formula  symmetry  system  method  remark  result
non-crystalline In-Ga oxide of metal composition In:Ga = 1:5  -  O atom (of those within 4 Å) whose 1s level changes most at an O vacancy (charge 0)  LAK with a full core hole on r2SCAN geometries  such values missed their lab check; a learned potential made the glass; some sites include a lasting rearrangement of the glass  scatter (1σ) of the shift of the centroid of the O K-edge absorption (over 32 sites) 0.26 eV; shift of the centroid of the O K-edge absorption (relative to the same atom without the defect, mean over the 4 sites where it's bonded to 2 Ga) -0.11 eV; shift of the centroid of the O K-edge absorption (relative to the same atom without the defect, mean over the 15 sites where it's bonded to 3 Ga) -0.02 eV; shift of the centroid of the O K-edge absorption (relative to the same atom without the defect, mean over the 11 sites where it's bonded to 1 In and 2 Ga) -0.02 eV
alpha-Al2O3  R-3c  C on O's site next to interstitial H, net spin 1 μB at charge 0 and 0 μB at charge -1  r²SCAN  this method missed its lab check  transition level above valence band (0/-1) 2.94 eV; transition level below conduction band (0/-1) 4.21 eV
bare 4H-SiC(11-20)  -  surface C atom (bonded to 3 Si, and to C of the adsorbate; 0.1 Å above the adsorbate-free surface's top heavy atom) beside intact adsorbed aniline, coverage 0.93 per nm²  r2SCAN on r2SCAN+rVV10 geometries  -  Bader charge of C (ground state) -2.04 e; Bader charge of C (with the core hole, counting its charge) -1.96 e
Si substituting for Al at the Σ5 (310)[001] symmetric tilt grain boundary in θ-CuAl2  -  solute coverage of 1.1 nm⁻²  r²SCAN  not checked against measurements; may include another fault beside the boundary  segregation energy from the same sort of site in bulk CuAl2 (negative if bound) (most stable site) -0.22 eV
layered hexagonal ZnO doped with 16.7 cat% Co, held flat  -  unstressed, disorder represented by a single Zn40Co8O48 quasirandom cell  DFT-LDA  not checked against measurements; a structure has almost no gap, so the k-mesh may be too coarse  energy relative to the wurtzite phase 121.0 meV per formula unit
In-Ga-Zn oxide (amorphous, 5:1:3 metal atomic ratio)  -  In atom (bonded to 6 O; to 5 O without the defect; 2.47 Å from the defect) at an O vacancy (charge +2; the missing O was bonded to 2 In and 1 Ga; nearest metals In at 1.4 Å, In at 2.5 Å, Zn at 2.9 Å, Ga at 3.0 Å and Zn at 3.3 Å)  r²SCAN  not checked against measurements; a learned potential made the glass; includes a lasting rearrangement of the glass; without the cell's charged background, about 0.2 eV higher per unit of positive charge; with the core hole its sign may differ  initial-state In 1s binding-energy shift (relative to its element's mean in the defect-free film) 0.07 eV; initial-state In 1s binding-energy shift (relative to the same atom without the defect) -0.10 eV
GaN(0001) covered with ¾ Cl per top-layer Ga  -  recoil ejection of N from the surface, 1.05 nm² slab at 0 K, N launched at 12.44 eV along the outward normal from 2.76 Å below the top atom, 4 bonds to substrate Ga, single run  r2SCAN molecular dynamics  -  kinetic energy of the N along the normal (at 4.2 fs) 11.04 eV; kinetic energy of the N along the normal (at 8.77 fs) 8.83 eV; kinetic energy of the N along the normal (at 13.06 fs) 6.79 eV; kinetic energy of the N along the normal (at 19.04 fs) 4.75 eV; kinetic energy of the N along the normal (at 26.53 fs) 2.61 eV; kinetic energy of the N along the normal (at 36.09 fs) 1.40 eV
zinc-blende InP  F-43m  Be on In's site next to interstitial H, charge 0, atom: Be with 3 P at 2.15 Å, part of the defect  r2SCAN ΔSCF  such values missed their lab check, which had only other elements; one k-point can split like atoms by about 0.3 eV  core-level Be 1s binding-energy shift (relative to Be on In's site at charge -1) 0.65 eV
In-Ga-Zn oxide (amorphous, 2:3:1 metal atomic ratio)  -  Zn atom (bonded to 4 O; 2.39 Å from the defect) at interstitial H (charge +1; as a hydroxyl; nearest metals Zn at 2.3 Å, Zn at 2.4 Å, Ga at 2.4 Å, Ga at 2.5 Å and In at 3.0 Å)  r²SCAN  such values missed their lab check; a learned potential made the glass  quadrupole coupling C_Q of ⁶⁷Zn 10.7 MHz; field-gradient asymmetry η 0.46
monoclinic HfO2  P21/c  In on Hf's site next to Sn on Hf's site, charge 0, spin 1/2, about C1 symmetry, nucleus: Sn with 7 O at 2.03 to 2.44 Å, part of the defect, 5.22 Å from the atom with the most spin  HSE  a lower, rearranged state exists  net spin on the atom (in its Voronoi cell) 0.000 electrons
quartz (silica)  P3221  Re_Si, charge +1, spin 1, about C2 symmetry, nucleus: Si with 4 O at 1.60 to 1.66 Å, 3.21 Å from the atom with the most spin, mean of 2 alike  PBEsol on HSE06 geometries  the isotropic part lacks core polarization  isotropic ²⁹Si hyperfine coupling a -13.9 MHz; axial ²⁹Si hyperfine coupling b (A∥ = a + 2b) -1.33 MHz
otherwise clean InN(10-10)  -  reaction GeH4(g) + NH2* → NH(GeH3)* + H2(g) (exchange with a surface group; the two bonds swap partners) at a surface In atom, a neighbouring N bears H, 1.61 nm² cell  HSE06-D3(BJ)//r2SCAN+rVV10  not checked against measurements; the surface rearranged as it relaxed  adsorption energy before reaction (negative if bound) -0.54 eV; reaction energy (from the separated reactants to the separated products) 0.02 eV; reaction energy (from the separated reactants to the adsorbed products, before desorption) -0.16 eV; desorption energy of the gaseous product 0.18 eV